Sn2GaLa8 (C2/m); r²SCAN; states at the Fermi level: 1.01 per eV per atom
Ga9Sr5 (R-3m); r²SCAN; states at the Fermi level: 0.31 per eV per atom
ScHf4Fe5 (P4/mmm); r²SCAN; states at the Fermi level: 0.22 per eV per atom
CeTiGe (I4/mmm); r²SCAN; states at the Fermi level: 0.45 per eV per atom
Ce3Ni4Si4 (Immm); r²SCAN; states at the Fermi level: 0.91 per eV per atom
CoPt9In2 (P4/mmm); r²SCAN; states at the Fermi level: 0.75 per eV per atom
CsTcP2O8 (R-3); r²SCAN; states at the Fermi level: 0.17 per eV per atom
Mo2SbSe2 (P21/m); r²SCAN; states at the Fermi level: 0.42 per eV per atom
AlPdTa (I4mm); r²SCAN; states at the Fermi level: 0.35 per eV per atom
Y2Zn5Ga3 (P-4m2); r²SCAN; states at the Fermi level: 0.32 per eV per atom
BiPd5Mg (P4/mmm); r²SCAN; states at the Fermi level: 0.35 per eV per atom
AlPt14Pd (Amm2); r²SCAN; states at the Fermi level: 1.53 per eV per atom
Ti10Sb6P (P-31m); r²SCAN; states at the Fermi level: 0.59 per eV per atom
TiPd3Zn2 (P4/mmm); r²SCAN; states at the Fermi level: 0.36 per eV per atom
HgTl2Pb2 (I4/mmm); r²SCAN; states at the Fermi level: 0.39 per eV per atom
Al4Au2Ba3 (C2/m); r²SCAN; states at the Fermi level: 0.62 per eV per atom
PbNa5O5 (C2/m); r²SCAN; states at the Fermi level: 0.27 per eV per atom
V4W3Mo (Pmmm); r²SCAN; states at the Fermi level: 0.79 per eV per atom
Sn3Rh4ScSr2 (P-4m2); r²SCAN; states at the Fermi level: 0.46 per eV per atom
Mo2Y2Ge2C (C2/m); r²SCAN; states at the Fermi level: 0.25 per eV per atom
Ir2TiY (Fm-3m); r²SCAN; states at the Fermi level: 0.81 per eV per atom
Pd3IrSr2Ge4 (P-4m2); r²SCAN; states at the Fermi level: 0.45 per eV per atom
La2MnPd3Sb4 (P-4m2); r²SCAN; states at the Fermi level: 0.29 per eV per atom
SbSe2 (P-3m1); r2SCAN+rVV10; states at the Fermi level: 0.52 per eV per atom